Computed values

DD-RSH-CAM gives a neutral H-site vacancy in Fr2PtH4 (space group I4/mmm) (28-atom cell) (remark: doubtful) a calculated widest band gap in the vicinity of the Fermi level of 2.440 eV.
DFT (r2SCAN) predicts that Cr8C5P3 (space group C2) (remark: doubtful: the cell and its end members may not have kept one structure) has a formation energy referenced to the Cmcm phases of CrP and CrC of 141.2 meV atom⁻¹.
PET-OMat-S (machine-learned potential) predicts that the Ti5S4(110) surface (space group I4/m) (13.2 Å film) has a surface energy of 0.6 J/m^2.
optB88-vdW predicts that a neutral Si-site vacancy (next to 1 Ge, 4 Si, 1 Ta and 4 W) in TaWGeSi3 (space group P4mm) (24-atom cell) has a DOS near E_F (about ±0.4 eV) of 0.369 states/eV per atom.
OFR2 predicts that Mg3Pd2Au4Zn3 (space group Imm2) (remark: doubtful: it includes the strain energy of another functional's geometry) has a formation energy referenced to the I4/mmm phases of MgPd2Zn and MgAu2Zn of 5.924 meV atom⁻¹.
r2SCAN+rVV10 gives Mn substituting for Zn in Cu2ZnSnS4 (space group I-4) (1 in 4) a net spin magnetisation per cell of 5 μ_B and a maximum local spin moment of 4.248 μ_B.
DFT (LDA) gives a Sb-on-Sn substitution in SnSi4 (space group Imm2) (1 in 10) a calculated HOMO-LUMO energy gap ΔE_HL of 0.000 eV.
r2SCAN+D3(BJ) gives a neutral Te interstitial in HfTi4Se8Te2 (space group P-3m1) (45-atom cell) a maximum host-atom displacement of 3.918 Å.
hybrid DFT (HSE06) predicts that a neutral Zn-site vacancy (4-fold site) in Ca2Zn6Si3 (space group P31m) (33-atom cell) has a DOS near E_F (about ±0.4 eV) of 0.209 states/eV per atom.
DFT (r2SCAN) predicts that Mg2LaY2 (space group Cmcm) has an a-axis length of 3.837 Å, a b of 28.25 Å, a unit-cell parameter c of 5.580 Å, a mass density of 4.011 g/cm^3, an average nearest-neighbor distance of 3.310 Å and a shortest nearest-neighbor distance of 3.272 Å.
DFT-PBEsol predicts that Lu2Sc4Zn5Si (space group C2/m) has a DOS near E_F (about ±0.4 eV) of 0.706 states/eV per atom and a formation energy referenced to the Cmmm phases of Sc6Zn5Si and Lu6Zn5Si of 9.150 meV atom⁻¹.
DFT (LDA) gives the Nb3MoRu2(100) surface (space group Cmmm) (8.9 Å film) a vacuum work function of 4.4 eV.
DFT-PBEsol predicts that the BaPb2F5I(100) surface (space group P4/nmm) (12.0 Å film) has a valence band maximum below the vacuum level of 6.4 eV.
DFT (r2SCAN) predicts that the Fe2Pd6Cu(100) surface (space group Fmmm) (5.8 Å film) has a net magnetic moment μ of 1.0 μB/atom.
DFT (r2SCAN) gives a Re-on-Ge substitution in A15 V3Ge (1 in 8) a DOS near E_F (about ±0.4 eV) of 1.060 states/eV per atom.
DFT-PBEsol predicts that the BaLa2Co(10-10) surface (space group P-3m1) (10.5 Å film) has a surface energy of 0.6 J/m^2.
DFT-PBEsol gives a Ta-on-Nb substitution in full-Heusler NbNi2Ga (1 in 8) a DOS near E_F (about ±0.4 eV) of 0.650 states/eV per atom.
evGW0@PBEsol predicts that a sheet of HfS2 (space group R-3m) (1 layer) has a calculated lowest direct bandgap of 3.850 eV.
SCAN0 predicts that Sr8Sn4PO15 (space group Cmm2) (remark: doubtful) has a calculated widest band gap in the vicinity of the Fermi level of 1.867 eV.
hybrid DFT (HSE06) predicts that the La2IrPd(110) surface (space group P4/mmm) (5.0 Å film) has a vacuum work function of 2.5 eV.
SG4 predicts that the Ti6Ga2O(111) surface (space group Fm-3m) (18.5 Å film) has a vacuum work function of 4.2 eV.
TPSS predicts that NaScP2S6 (space group Fdd2) (remark: doubtful: it includes the strain energy of another functional's geometry) has a heat of formation of -0.9 eV/atom.
DFT (r2SCAN) predicts that a neutral Pb-site vacancy (next to 4 S and 2 Se) in Pb3Sn2SSe4 (space group I4/mmm) (30-atom cell, from the pure elements) (remark: doubtful) has a formation energy E_f of 1.8 eV.
DFT (LDA) predicts that the MgCd3SeTe3(11-20) surface (space group P3m1) (9.0 Å film) has an electron affinity of 4.0 eV.